Calculated properties

| Compound | Symmetry | System | Method | Remark | Result |
|---|---|---|---|---|---|
| Ni9ZnSi2 | No. 123 | - | r2SCAN meta-GGA | - | unit-cell parameter a 3.488 angstrom; unit-cell parameter c 10.47 angstrom |
| Ti5Pt5Ge3Si2 | No. 44 | neutral vacancy on the platinum sublattice (site 2 of 3), 30-atom cell, from the pure elements | optB88-vdW | doubtful: it includes the strain energy of another functional's geometry | defect formation enthalpy ΔH_f 2.98 eV |
| Sc5GaTe4 | No. 87 | neutral vacancy on the scandium sublattice (next to 1 Ga and 5 Te), 30-atom cell | r2SCAN+SOC | - | D(E) averaged from about 0.4 eV below to about 0.4 eV above E_F 0.398 states/eV per atom |
| Ti4Ni2O | Fd-3m | N substituting for O, 1 in 4 | r2SCAN meta-GGA | - | unit-cell parameter a 11.28 angstrom; ⟨d⟩ from the doped site to its 6 NNs 2.075 angstrom; per-atom volume change ΔV/V_0 -0.012 % |
| FeCoGa | No. 107 | - | DFT (PBEsol) | - | enthalpy of formation -0.15 eV atom⁻¹ |
| MgZr2 | C2/m | (10-11) surface, 10.9 Å film | r2SCAN meta-GGA | - | specific surface energy 1.45 J m⁻² |
| Sr4Cu3Ga | Pmm2 | Sn substituting for Cu (site 2 of 3), 1 in 12 | DFT (PBEsol) | - | substitution energy E_sub -1.30 eV |
| LaRuSbO6 | No. 149 | (11-20) facet, 7.9 Å film | r2SCAN+D3(BJ) | - | maximum atom-resolved spin moment 1.263 Bohr magnetons |
| Sc4NiCu3 | No. 123 | (110) facet, 6.7 Å film | r2SCAN meta-GGA | - | specific surface energy 1.44 J m⁻² |
| zeta-V4C3 | - | (10-11) facet, 10.0 Å film | PET-OMat-S (machine-learned potential) | - | specific surface energy 3.27 J m⁻² |
| Rb2SnBr2Cl4 | I4/mmm | - | DFT (PBEsol) | - | ε_∞ (isotropic average) 3.159; mean long-wavelength refractive index 1.777 |
| GaAlBAs3 | Imm2 | neutral Ga vacancy, 54-atom cell, from the pure elements | MACE-MPA-0 (machine-learned potential) | - | defect formation enthalpy ΔH_f 1.55 eV |
| Al4PAsSb2 | No. 160 | neutral vacancy on the aluminum sublattice (next to 1 P and 3 Sb), 32-atom cell | HSE06 hybrid DFT | doubtful | M_tot per cell 0.499 Bohr magnetons; maximum atom-resolved spin moment 0.163 Bohr magnetons |
| La2Pt3InGa4 | No. 21 | cadmium-for-gallium substitution (site 1 of 3), 1 in 12 | r2SCAN meta-GGA | - | unit-cell parameter a 6.170 angstrom; b lattice parameter 6.164 angstrom; unit-cell parameter c 10.80 angstrom; ⟨d⟩ from the doped site to its 4 NNs 2.700 angstrom; per-atom volume change ΔV/V_0 1.133 % |
| Cd4HgS2Te2Se | No. 8 | - | r2SCAN meta-GGA | - | directionally averaged hole effective mass (harmonic mean) 0.193 m0; alloy formation enthalpy from the Cm parent compounds Cd4HgS2Se3 and Cd4HgS2Te3 -0.663 meV atom⁻¹ |
| Cs3MnO3 | No. 1 | - | TASK | - | maximum atom-resolved spin moment 3.679 Bohr magnetons |
| NbW2S3Te3 | No. 8 | arsenic-for-sulfur substitution (site 2 of 3), 1 in 9 | PET-OMAD-S (machine-learned potential) | doubtful: it includes the strain energy of another functional's geometry | substitution energy E_sub 1.74 eV |
| W3MoCu2Al10 | No. 123 | neutral carbon in an interstitial position, 32-atom cell, from the pure elements | HSE06 hybrid DFT | doubtful: it includes the strain energy of another functional's geometry | defect formation enthalpy ΔH_f 1.34 eV |
| Ti4Co3 | No. 148 | neutral vacancy on the titanium sublattice (next to 7 Co and 7 Ti), 28-atom cell | DFT (PBEsol) | - | D(E) averaged from about 0.4 eV below to about 0.4 eV above E_F 1.153 states/eV per atom; spin polarization near the Fermi level 11.54 %; M_tot per cell 5.4 Bohr magnetons; maximum atom-resolved spin moment 0.548 Bohr magnetons |
| LaZn3N3 | No. 194 | - | HSE06 hybrid DFT | - | calculated largest gap near E_F 1.925 eV; calculated HOMO-LUMO gap 1.925 eV |
| Nb4GaC2P | No. 187 | - | DFT (PBEsol) | - | enthalpy of formation -0.76 eV atom⁻¹ |
| K2HfH6 | P-62m | Rb substituting for K, 1 in 12 | HSE06 hybrid DFT | - | substitution energy E_sub 0.22 eV |
| RuIr3O8 | No. 148 | neutral ruthenium-on-iridium antisite, 24-atom cell | r2SCAN+SOC | - | D(E) averaged from about 0.4 eV below to about 0.4 eV above E_F 0.568 states/eV per atom |
| LaMn2BSi2 | P4/mmm | - | DFT-LDA | - | D(E) averaged from about 0.4 eV below to about 0.4 eV above E_F 0.616 states/eV per atom; spin polarization near the Fermi level -18.26 %; maximum atom-resolved spin moment 0.913 Bohr magnetons |